First-principles data

r2SCAN gives Y2AuGa2 (C2/m) an unscreened intraband plasma energy of 2.86 eV, a minimum unscreened plasma energy over polarizations of 2.11 eV, an energy of the lowest plasmon mode of 13.38 eV, a −Re(ε)/Im(ε) at a wavelength of 633 nm of 0.24, a solar absorptance of an opaque sample of 46 % and a visible light transmission (VLT) through a 10 nm film of 36 %.